Calculated properties

According to HSE06, AuGaI4 in I-4 has an E_f of -0.44 eV per atom. At the HSE06 level, cubic HfAuAl in F4̄3m shows a computed electronic band gap of 0.95 eV. At the r2SCAN level, Ra2YPaO6 in P4/mnc shows a net magnetization of 0.00 Bohr magnetons per atom. At the r2SCAN level, monoclinic SnB₆O₄N₄ in C2 shows a computed electronic band gap of 3.20 eV. At the r2SCAN level, Lu3TaO7 in Amm2 shows a net magnetization of 0.00 Bohr magnetons per atom. At the r2SCAN+U, with Eu²⁺ and U = 5 eV level, EuGaBS4 in P2 shows a r2SCAN+U band gap including 4f electrons of 1.56 eV. According to r2SCAN, tetragonal GdScAl₂ in P4/mmm has a net magnetization of 0.00 Bohr magnetons per atom. At the r2SCAN level, Ca3CoNi7Cu in R3m shows a net magnetization of 0.31 Bohr magnetons per atom.